Computed values

La2Ni4P3 (I-4m2) was studied in PBEsol (remark: without LO-TO splitting), where its ω_max(Γ) equals 394 1/cm. Within SevenNet-l3i5+D3(BJ) (machine-learned potential), Y2LuScO6 (P2_1/c) (remark: without LO-TO splitting) is found to have an ω_max(Γ) of 655 1/cm. Cs2TlAs (Amm2) was studied in PBEsol (remark: without LO-TO splitting), where its ω_max(Γ) equals 153 1/cm. Within PBEsol, K2AgVCl6 (P-3m1) (remark: without LO-TO splitting) is found to have an ω_max(Γ) of 316 1/cm. Ti3Ru2 (P4/mmm) was studied in MACE-MPA-0 (machine-learned potential) (remark: without LO-TO splitting), where its ω_max(Γ) equals 330 1/cm. Ti8Nb (I4/mmm) was studied in PBEsol (remark: without LO-TO splitting), where its ω_max(Γ) equals 233 1/cm. Within PBEsol, Ir5Rh4 (Immm) (remark: without LO-TO splitting) is found to have an ω_max(Γ) of 230 1/cm. Within PBEsol, Pb4SSeTe2 (Cm) (remark: without LO-TO splitting) is found to have an ω_max(Γ) of 167 1/cm. V4ZnC2S (P-6m2) was studied in PET-MAD-S 1.6 (machine-learned potential) (remark: without LO-TO splitting), where its ω_max(Γ) equals 655 1/cm. BeCd2ZnS4 (R3m) was studied in PET-OMat-S (machine-learned potential) (remark: without LO-TO splitting), where its ω_max(Γ) equals 593 1/cm. Ti2CrRh (P4/mmm) was studied in LDA (remark: without LO-TO splitting), where its ω_max(Γ) equals 344 1/cm. Within PBEsol, ScHf2N3 (P-3m1) (remark: without LO-TO splitting) is found to have an ω_max(Γ) of 541 1/cm. InGa3N2Sb2 (Cm) was studied in MACE-MPA-0 (machine-learned potential) (remark: without LO-TO splitting), where its ω_max(Γ) equals 408 1/cm. Within PBEsol, KNaPH (P3m1) (remark: without LO-TO splitting) is found to have an ω_max(Γ) of 2106 1/cm. Ta2CoAl3 (P6_3/mmc) was studied in EAM (force field) (remark: doubtful: it relaxed to a cell whose proportions differ from the given one's by over 8%; without LO-TO splitting), where its ω_max(Γ) equals 449 1/cm. Within PET-OMAD-S (machine-learned potential), Mg6Ga2N (Fm-3m) (remark: without LO-TO splitting) is found to have an ω_max(Γ) of 485 1/cm. Mg3ScNi4 (P4/mmm) was studied in PBEsol (remark: without LO-TO splitting), where its ω_max(Γ) equals 340 1/cm. Fe5Co4Ge (C2/m) was studied in PET-OMat-S (machine-learned potential) (remark: without LO-TO splitting), where its ω_max(Γ) equals 295 1/cm. FePd2Ni6 (C2/m) was studied in EAM (force field) (remark: without LO-TO splitting), where its ω_max(Γ) equals 262 1/cm. Within MACE-MPA-0+D3(BJ) (machine-learned potential), Ag2CdSiS3Se (Cm) (remark: without LO-TO splitting) is found to have an ω_max(Γ) of 484 1/cm. Cd5S3Te2 (R3m) was studied in Stillinger-Weber (force field) (remark: without LO-TO splitting), where its ω_max(Γ) equals 361 1/cm. CoNbGe2 (P4/nmm) was studied in MACE-MPA-0 (machine-learned potential) (remark: without LO-TO splitting), where its ω_max(Γ) equals 278 1/cm. Ti2Pt3Cu3 (R32) was studied in PBEsol (remark: without LO-TO splitting), where its ω_max(Γ) equals 299 1/cm. Zr5AlPb2 (I4/mcm) was studied in MACE-MPA-0 (machine-learned potential) (remark: without LO-TO splitting), where its ω_max(Γ) equals 294 1/cm.